Calculated properties

[r2SCAN+rVV10] a-TiO₂ slab with 4.1 surface OH per nm², reaction Ru(tmm)(CO)3 → Ru(tmm)(CO)2* + CO (Ru(tmm)(CO)3 = tricarbonyl(trimethylenemethane)ruthenium) at a full inhibitor layer of ethanol (bound by EtOH + OH* → C2H5O* + H2O; 4.1 per nm²), less one molecule per cell,, 1.46 nm² cell (remark: not checked against measurements; one patch of a glass that a learned potential made): energy change of reaction from isolated reactants to adsorbed products = 0.76 eV, reaction energy to the fully separated products, referenced to the separated reactants = 1.02 eV